Computed values

Formula  System  Theory  Remark  Result
TiB₂/GaN(101̄0) contact  -  r2SCAN with HSE06 band edges  this method failed its lab check  E_c − E_F at the interface 0.77 eV; E_F − E_v at the interface 2.38 eV
PdZn/3C-SiC(110) contact  -  r2SCAN with HSE06 band edges  this method failed its lab check  E_c − E_F at the interface 0.79 eV; E_F − E_v at the interface 1.43 eV
GaN covered by amorphous Ti₀.₆Pr₀.₄O₁.₈  -  r2SCAN with hybrid band edges  a learned potential made the glass; this method failed a lab check: barrier for electrons; 4f levels left out  conduction band discontinuity (barrier for electrons) 1.156 eV
PtSi(001) contact to Si(001) with arsenic substituted for silicon at the interface  0.84×10¹⁴ per cm²  hybrid DFT (HSE06)  a nearly equal site gives another shift; an idealized interface; the same calculation in r2SCAN failed its lab check  electron barrier height 0.77 eV; φ_B,p 0.38 eV
Cr₃Si/Si(110) contact, with Te segregation  -  r2SCAN with HSE06 band edges  this method failed its lab check  E_c − E_F at the interface 0.28 eV; E_F − E_v at the interface 0.84 eV
Co₂Si/Si(111) contact, with Zr segregation  -  r2SCAN with HSE06 band edges  this method failed its lab check  E_c − E_F at the interface 0.11 eV; E_F − E_v at the interface 1.01 eV
CoSi/GaN(0001̄) contact  -  r2SCAN with HSE06 band edges  this method failed its lab check  E_c − E_F at the interface -0.38 eV; E_F − E_v at the interface 3.53 eV
Lu/CdSe(101̄0) contact  -  r2SCAN with HSE06 band edges  this method failed a lab check: a barrier's change between two contacts on one III–V crystal; this method failed a lab check: a barrier's change between two nitrides or other such compounds on Si or Ge  E_c − E_F at the interface -0.46 eV; E_F − E_v at the interface 1.87 eV
(0001)-oriented Y₃Si₅ contact on (111)-oriented silicon, with bismuth substituted for silicon at the interface  1.3×10¹⁴ per cm²  DFT (r2SCAN)  the Fermi level reaches a band edge; a lone dopant may differ; an idealized interface; this method failed its lab check  electron barrier height 0.03 eV; φ_B,p 0.75 eV
Au(111)/C(111) (diamond type)  -  r2SCAN+rVV10 with HSE06 band edges  -  E_c − E_F at the interface 3.70 eV
Os(0001)/ilmenite-structured ZnTiO₃(0001)  -  r2SCAN+rVV10 with HSE06 band edges  -  E_c − E_F at the interface 2.15 eV
Hf₂Ga₃/InGaP₂(110) contact  -  r2SCAN with HSE06 band edges  this method failed its lab check  E_c − E_F at the interface 0.78 eV; E_F − E_v at the interface 0.95 eV